Compound & Space group & Case & Functional & Remark & Result \\
\hline
Hf1 N3 Nb1 Ti1 & Imm2 & (010) face, film 8.7 angstroms in thickness & DFT (LDA) & doubtful & density of states within about 0.2 eV of the Fermi level 0.471 states/eV per atom \\
Pd1 Si2 Ti1 & P2$_{1}$/m & (010) face, film 7.0 angstroms in thickness & DFT (LDA) & - & density of states within about 0.2 eV of the Fermi level 0.601 states/eV per atom \\
Sn2SiGe3 & Imm2 & - & DFT (r2SCAN) & doubtful & density of states within about 0.2 eV of the Fermi level 0.022 states/eV per atom \\
Ir1 Pt1 & R$\bar{3}$m & - & DFT-PBEsol & - & density of states within about 0.2 eV of the Fermi level 1.345 states/eV per atom; mean Fermi velocity 4.862 10⁵ m/s \\
Cd1 Hg1 & R$\bar{3}$m & (11$\bar{2}$0) face, film 3.5 angstroms in thickness & DFT-PBE & - & density of states within about 0.2 eV of the Fermi level 0.459 states/eV per atom \\
Mo3 Nb1 W2 & Amm2 & (010) face, film 9.0 angstroms in thickness & DFT-PBEsol & - & density of states within about 0.2 eV of the Fermi level 0.757 states/eV per atom \\
L12 ScPt3 & Pm-3m & (111) surface, 4.6 Å film & LDA+SOC & - & density of states within about 0.2 eV of the Fermi level 0.994 states/eV per atom \\
B2 Fe1 Ni1 & Pmn2$_{1}$ & (100) face, film 4.6 angstroms in thickness & RPBE & doubtful & density of states within about 0.2 eV of the Fermi level 0.466 states/eV per atom \\
S1 Se1 V1 & P3m1 & 2D sheet, N = 2 layers & DFT (LDA) & - & density of states within about 0.2 eV of the Fermi level 0.750 states/eV per atom \\
L12 Ni$_{3}$Si & - & (111) face, film 8.0 angstroms in thickness & RPBE & - & density of states within about 0.2 eV of the Fermi level 1.020 states/eV per atom \\
VSn2 & Fddd & (010) surface, 9.5 Å film & DFT-PBEsol & - & density of states within about 0.2 eV of the Fermi level 0.793 states/eV per atom \\
CaF2-type CoSi$_{2}$ & - & (111) face, film 9.2 angstroms in thickness & DFT-PBEsol & - & density of states within about 0.2 eV of the Fermi level 0.661 states/eV per atom \\